According to r²SCAN+rVV10, interstitial W in GaAlSb2 [P-4m2] (an ordered alloy) has a distance from the W atom to its nearest neighbour, Ga (charge +2) of 2.65 Å, a distance from the W atom to its nearest neighbour, Ga (charge +1) of 2.64 Å and a distance from the W atom to its nearest neighbour, Ga (charge 0) of 2.61 Å. According to r²SCAN, the recoil ejection of SiCl(OH) from the surface of HCl-modified (1.4 nm⁻²) reconstructed a-SiO2 surface with OH (surface-normal impulse toward the vacuum on all of SiCl(OH), linked to the slab by 2 Si–O bonds, its Si located 2.65 Å below the uppermost atom, 1.45 nm² cell at 0 K) (remark: a learned potential made the glass) has a mean Bader charge of the O bonded to it (before the kick) of -1.62 e.